Calculated properties

S substituting for Si at the Σ5 (310)[001] symmetric tilt grain boundary in fluorite CoSi2, 1.12 solute atoms/nm²
functional: r²SCAN + Landauer transport
remark: this method missed its lab check on pure metals' clean boundaries; a lower structure may exist; may not be converged
solute contribution to the specific grain boundary resistance: 0.25 fΩ m²
area-specific resistance: 2.60 fΩ m²
mean electron reflectance: 67.5 %
specific Landauer conductance (per unit area): 0.2590 ×10¹⁵ S/m²

silicon at a Σ19 [11̄0](116) symmetrical tilt grain boundary in body-centered cubic molybdenum, sitting substitutionally on Mo positions, solute excess counted as 1.63 solute atoms per nm²
functional: r²SCAN + Landauer transport
remark: this method missed its lab check on pure metals' clean boundaries; may not be converged
solute contribution to the specific grain boundary resistance: 0.043 fΩ m²
area-specific resistance: 0.894 fΩ m²
mean electron reflectance: 52.4 %
specific Landauer conductance (per unit area): 0.5866 ×10¹⁵ S/m²